With PBEsol, we obtain for neutral V(O) in CdO (F4̄3m, #216) (32-atom supercell, O-rich conditions) (remark: doubtful) a defect formation energy of 2.36 eV.

With PET-OMat-S (machine-learned potential), we obtain for ZnCuNiPt (Pmm2, #25) a lowest zone-centre optic mode frequency (negative when imaginary) of 95.25 cm⁻¹.

Calculations on neutral V(B) in calcite-type GaBO₃ (40-atom cell, μi = μi(pure element)) with LDA (remark: doubtful: it includes the strain energy of another functional's geometry) yield a defect formation energy of 11.00 eV.

Calculations on neutral V(Zr) in t-ZrO₂ (24-atom supercell, Zr-rich conditions) with PBEsol yield a defect formation energy of 16.67 eV.

Calculations on Sn₂GeSi (112̄0) (R3m, #160) (6.5-Å-thick slab passivated with hydrogen) with PBE yield a conduction band minimum below the vacuum level of 3.63 eV.

With PBEsol, we obtain for a (110) film of AuCu (about 10 Å thick, with Ir for the outermost Au) an average nearest-neighbor distance of 2.612 Å and a substituent–host nearest-neighbor distance in the film of 2.542 Å.

With WC, we obtain for O(N) (next to 6 V) in V₂TaN₃ (P6̄m2, #187) (doped with 16.7% oxygen) an electronic DOS in a window of about ±0.4 eV centered on the Fermi energy of 0.290 states/eV per atom.

Calculations on neutral Oᵢ in MoNbS₄ (P6̄m2, #187) (24-site supercell) with PBE+D3(BJ) yield a max. displacement of host atoms of 1.119 Å.

With WC, we obtain for the (100) surface of GeSiO4 (Cmmm) (15.3 Å film) (remark: doubtful: it includes the strain energy of another functional's geometry) a surface energy σ of 1.48 J/m^2.

Calculations on As(Se) (next to 2 Nb and 1 W) in a sheet of WNbS₂Se₂ (12.5% As-doped, at an in-plane biaxial strain of +1.6%) with PBE (remark: doubtful) yield a work function φ of 5.45 eV.

With HSE06@PBE, we obtain for the (010) surface of BeZnSTe (Cm) (3.9 Å film) a theoretical band gap of 3.95 eV.

Calculations on InSc₂N₃ (001) (Immm, #71) (9.6 Å thin film) with LDA (remark: doubtful: it includes the strain energy of another functional's geometry) yield a surface energy σ of 2.92 J/m^2.

Calculations on the (001) surface of MoAlB MAB phase (Cmcm) (4.6 Å film) with PBEsol (remark: doubtful: the k-mesh, or the interpolation on it, may be too coarse) yield a work function φ of 4.43 eV.

With PBEsol, we obtain for BiAgSCl₂ (100) (Cmcm, #63) (6.0 Å thin film) a surface energy σ of 0.34 J/m^2.

Calculations on PtRbCsI₆ (F4̄3m, #216) with PET-MAD-S 1.6 (machine-learned potential) yield an aggregate shear-wave velocity VS of 1.074 km/s and a θD from the mean sound velocity of 102.6 K.

Calculations on AlGaAs₂ (010) (Pmc2₁, #26) (20.8 Å thin film) with MS2 yield a VBM depth below vacuum of 5.27 eV.